DFT results

SrNi4In2 [I4/mcm] by mBEEF (remark: doubtful: it includes the strain energy of another functional's geometry) → formation energy -0.2 eV/atom
CsMnF4 [No. 85] by TM (remark: doubtful: it includes the strain energy of another functional's geometry) → formation energy -2.8 eV/atom
Mn6Al2GaB6 [No. 12] by PBEsol → formation energy -0.5 eV/atom
SnGe3 [No. 148] by GAM (remark: doubtful: it includes the strain energy of another functional's geometry) → formation energy 0.2 eV/atom
CoPtCu2 [No. 119] by PBEsol → formation energy 0.0 eV/atom
FrICl2 [No. 166] by rVV10 (remark: doubtful: it includes the strain energy of another functional's geometry) → formation energy -1.4 eV/atom
ZnCd4S5 [I-4] by r²SCAN → formation energy -0.8 eV/atom
Ti3VMo4Pd4 [I4mm] by PBEsol → formation energy -0.4 eV/atom